First-principles data

formula, symmetry, theory, result
TlNpSn2I8, P2/m, r²SCAN+U, valence band edge splitting ΔE_v between spin channels 0.15 eV; energy separation between the spin-up and spin-down conduction band minima 0.18 eV
Hf2In5, P4/mbm, r2SCAN, CIELAB lightness L* 79; a* -2; CIELAB b* 2; CIELAB chroma C* 3
CaNiRhGa2, I-4m2, r2SCAN, Drude plasma frequency 4.65 eV; rms band velocity at the Fermi level 6.06 ×10⁵ m/s; bulk resistivity × electron mean free path 14.4 ×10⁻¹⁶ Ω m²; smallest principal plasma frequency 4.28 eV; highest plasma frequency ω_p in any direction 5.33 eV; resistivity–mean free path product along the best axis 11.8 ×10⁻¹⁶ Ω m²
triclinic Tl2AgVBr6, P-1, r²SCAN+U+rVV10 shifted to the HSE06 gap, principal refractive index at 589 nm (axis inclined 61° to c) 2.32; principal refractive index at 589 nm (axis inclined 31° to c) 2.35; index of refraction at 39° to the a-axis for a wavelength of 589 nm 2.39
orthorhombic KAgNpS3, Cmcm, r2SCAN, C44 6.9 GPa; C55 29.1 GPa; C66 14.3 GPa
orthorhombic Ba3Cu2Ga9, Immm, r2SCAN, avg. Bader charge (Ba) 1.15 e; avg. Bader charge (Cu) -0.28 e; avg. Bader charge (Ga) -0.32 e
RbMgBO3, P213, r2SCAN, C11 92.9 GPa; C12 46.4 GPa; C44 30.5 GPa
tetragonal Sr2AgGa4Ge3, P-4m2, r2SCAN, number of 4d electrons per silver atom in filled states 9.8; occupied Ag 4d band center relative to the Fermi level -5.35 eV; number of 4s electrons per gallium atom in filled states 1.3; occupied Ga 4s band center relative to the Fermi level -6.47 eV; number of 4p electrons per gallium atom in filled states 2.2; occupied Ga 4p band center relative to the Fermi level -3.76 eV
tetragonal BaHfSe2S, P4/mmm, r²SCAN+rVV10, m* of holes parallel to the (001) plane 0.78 m_0; effective mass of holes in the c direction 0.95 m_0
orthorhombic Er2(SO4)3, Pbcn, r2SCAN, conduction-band effective mass 0.70 m_0
NaNpMo2O8, I-4, r²SCAN+U, Np magnetic moment 3.45 μ_B
tetragonal Sc5ZrIn4, P4/mmm, r2SCAN, bulk modulus K 73 GPa